DFT results

When AgNi5Te8 (I-4m2) is calculated with PBEsol, the mean density of states in a window of roughly ±0.4 eV centred on EF is 0.626 states/eV per atom. When Sr2LuBiO6 (R-3) is calculated with DD-RSH-CAM, the calculated widest band gap in the vicinity of the Fermi level is 4.603 eV and the calculated highest occupied to lowest unoccupied eigenvalue gap is 4.603 eV. When Si_P (site 3 of 4) in InAl6P4As3 (R3m) (1 in 12) is calculated with SOGGA (remark: doubtful: it includes the strain energy of another functional's geometry), the substitution energy is 2.14 eV. When PtNiF2(11-20) (R-3m) (4.2 Å film) is calculated with r²SCAN+rVV10, the electron work function is 4.45 eV. When LaAgO(100) (P4/nmm) (6.0 Å film) is calculated with HSE06, the calculated band gap is 0.27 eV. When HfScNi2Al10 (I4/mmm) is calculated with PBEsol (remark: doubtful), the ΔE_mix vs. P4/mmm HfNiAl5 and P4/mmm ScNiAl5 is -0.278 meV/atom. When a neutral Ge-on-Te antisite in Sc10Ge3Te3 (P-62m) (32-atom cell, from the pure elements) is calculated with AM05 (remark: doubtful: it includes the strain energy of another functional's geometry), the defect formation enthalpy ΔHf is 0.14 eV. We ran r²SCAN+D3(BJ) on YPd6Al (P4/mmm) and found that its mean density of states in a window of roughly ±0.4 eV centred on EF is 0.610 states/eV per atom. When Bi_Te in CsTe (Pbam) (1 in 16) is calculated with HSE06, the substitution energy is 1.15 eV. When Ti5Sn2 (C2/m) is calculated with PBEsol, the mean density of states in a window of roughly ±0.4 eV centred on EF is 1.153 states/eV per atom. When H_i^{0} in In3Ga3AlSb7 (Cm) (42-atom cell) is calculated with HSE06 (remark: doubtful), the total magnetic moment per cell is 0.500 μ_B and the largest atomic spin magnetic moment is 0.033 μ_B. We ran r²SCAN+SOC on Zr_V in V4Cr3Ir (P4/mmm) (1 in 16) and found that its mean density of states in a window of roughly ±0.4 eV centred on EF is 0.601 states/eV per atom.